Calculated properties

At the CCSD(T)//ωB97X-D3(BJ) level, the gas-phase dissociative electron attachment e⁻ + GeBrI → GeBr + I⁻ (remark: not checked against measurements) shows a thermochemical threshold energy at 0 K of -0.29 eV. At the r²SCAN-D4//ωB97X-D3(BJ) level, the gas-phase dissociative electron attachment e⁻ + W(SiMe3)F5 → WF5 + SiMe3⁻ (remark: not checked against measurements) shows a thermochemical threshold energy at 0 K of 1.34 eV. According to ωB97M-V//ωB97X-D3(BJ), the gas-phase dissociative electron attachment e⁻ + AlMe2I → AlMe2⁻ + I (remark: not checked against measurements) has a thermochemical threshold energy at 0 K of 2.85 eV. According to ωB97M-V//ωB97X-D3(BJ), Co(CO)₂⁺ formation from gas-phase CoF(CO)₂ (e⁻ + CoF(CO)₂ → Co(CO)₂⁺ + F + 2e⁻) (remark: not checked against measurements) has a thermochemical threshold energy at 0 K of 11.35 eV. At the ωB97M-V//ωB97X-D3(BJ) level, the gas-phase DEA pathway of Pt(PF₃)₄ with Pt(PF₃)₃⁻ as the ionic fragment and PF₃ as the neutral fragment (remark: not checked against measurements) shows a thermochemical threshold energy at 0 K of -0.38 eV. At the PBE0-D3(BJ)//ωB97X-D3(BJ) level, the gas-phase dissociative ionization e⁻ + AlCl2(StBu) → AlCl(StBu)⁺ (rearranged) + Cl + 2 e⁻ (remark: not checked against measurements) shows a thermochemical threshold energy at 0 K of 11.51 eV. According to PBE0-D3(BJ)//ωB97X-D3(BJ), the dipolar dissociation (DD) channel e⁻ + TaOCl₃ → O⁻ + [TaCl₃]⁺ + e⁻ (gas phase) (remark: not checked against measurements) has a thermochemical threshold energy at 0 K of 14.14 eV. At the PBE0-D3(BJ)//ωB97X-D3(BJ) level, the gas-phase dissociative electron attachment e⁻ + SiH2(NMe2)2 → SiH(NMe2)2 + H⁻ (remark: not checked against measurements) shows a thermochemical threshold energy at 0 K of 3.12 eV.